CdLaRbO3 (space group P21/m)
functional: HSE06
calculated E_g^dir: 3.71 eV
calculated band gap including spin-orbit coupling: 3.60 eV

NiCuNa2F7 (space group Imma)
functional: HSE06
calculated E_g^dir: 1.97 eV

CoCu2LaRa2O7 (space group Pmmm)
functional: r²SCAN+U
calculated E_g^dir: 0.44 eV
calculated band gap including spin-orbit coupling: 0.28 eV

Rb3(CO3)F (space group R-3c)
functional: GW (G0W0 from r²SCAN)
calculated E_g^dir: 7.08 eV
quasi-particle pole strength at the valence band top: 0.80
quasiparticle weight at the conduction band minimum: 0.89
calculated band gap including spin-orbit coupling: 7.08 eV
calculated smallest same-k valence-to-conduction gap with SOC: 7.08 eV

PuNaFr2Cl6 (space group Fm-3m)
functional: HSE06
calculated E_g^dir: 3.77 eV

Al4Ga2O9 (space group P-3c1)
functional: HSE06
calculated E_g^dir: 6.68 eV
calculated band gap including spin-orbit coupling: 6.63 eV

C22H40N6NiO2 (space group P-1)
functional: r²SCAN+rVV10
calculated E_g^dir: 3.37 eV

CrRbCs2O4 (space group C2)
functional: HSE06
calculated E_g^dir: 2.45 eV

YHBrCl (space group R3m)
functional: HSE06
calculated E_g^dir: 4.99 eV
calculated band gap including spin-orbit coupling: 4.93 eV

PaGaF6 (space group Fm-3m)
functional: HSE06
calculated E_g^dir: 3.80 eV
calculated band gap including spin-orbit coupling: 3.72 eV
calculated smallest same-k valence-to-conduction gap with SOC: 3.72 eV

K2LuCO7P (space group P21/m)
functional: HSE06
calculated E_g^dir: 6.30 eV
calculated band gap including spin-orbit coupling: 6.21 eV

SrAg2GeSe2S2 (space group C2)
functional: HSE06
calculated E_g^dir: 1.24 eV
calculated band gap including spin-orbit coupling: 1.10 eV